Within HSE06 hybrid DFT, Ga on Al's site in AlSb in F-43m (neutral) is found to have a distance from Ga to Sb (the 4 nearest Sb) of 2.66 Å and a stretching force constant between Ga and Sb (the 4 nearest Sb) of 5.0 eV/Å².